1. A15 AlV3: r2SCAN a 4.783 angstrom, ρ_calc 5.458 g/cm^3, mean nearest-neighbour distance 2.462 angstrom; vs observed: a = 4.829 Å (A15)
2. Zn2RuTi3 (P4/mmm, no. 123), +2% uniaxial strain along [001]: r2SCAN a 3.082 angstrom, unit-cell edge length c 9.515 angstrom, ρ_calc 6.896 g/cm^3, mean nearest-neighbour distance 2.684 angstrom, d_min(Ru–first shell) 2.654 angstrom, largest Ru–ligand distance in the first coordination shell 2.654 angstrom
3. PdCo3Fe4B4 (Amm2, no. 38): PBEsol a 7.092 angstrom, lattice constant b 4.252 angstrom, unit-cell edge length c 7.116 angstrom, ρ_calc 8.510 g/cm^3, mean nearest-neighbour distance 2.073 angstrom, d_min(Fe–first shell) 2.090 angstrom
4. tantalum disulfide (R-3m, no. 166): r2SCAN+D3(BJ) a 3.364 angstrom, unit-cell edge length c 35.91 angstrom, ρ_calc 6.938 g/cm^3, mean nearest-neighbour distance 2.465 angstrom, minimum nearest-neighbour distance for Ta 2.465 angstrom; vs observed: a = 3.34, c = 35.94 Å (delta); TaS2 (hexagonal, P63/mmc): density 6.86 g/cm³
5. Hg2SnSiP4 (C2): r2SCAN a 8.178 angstrom, lattice constant b 11.11 angstrom, unit-cell edge length c 5.784 angstrom, ρ_calc 6.003 g/cm^3, mean nearest-neighbour distance 2.368 angstrom
6. NiPt5Fe4 (P4/mmm, no. 123), at 6 GPa: r2SCAN a 2.704 angstrom, unit-cell edge length c 18.34 angstrom, ρ_calc 15.57 g/cm^3, mean nearest-neighbour distance 2.645 angstrom, d_min(Pt–first shell) 2.618 angstrom, largest Pt–ligand distance in the first coordination shell 2.704 angstrom
7. Ga2AuRh4Fe (P4/mmm, no. 123), +3% biaxial strain in the (001) plane: PBEsol a 4.178 angstrom, unit-cell edge length c 6.362 angstrom, ρ_calc 12.02 g/cm^3, mean nearest-neighbour distance 2.593 angstrom, d_min(Au–first shell) 2.694 angstrom, largest Au–ligand distance in the first coordination shell 2.954 angstrom
8. Sn2Te3 (P1): r2SCAN a 6.590 angstrom, lattice constant b 6.678 angstrom, unit-cell edge length c 9.471 angstrom, ρ_calc 5.966 g/cm^3, mean nearest-neighbour distance 2.890 angstrom